Formula, Space group, Functional, Remark, Net moment [μB/atom]
O₆RuSr₂Ti, P4/mmm, GGA-PBE, doubtful, 0.07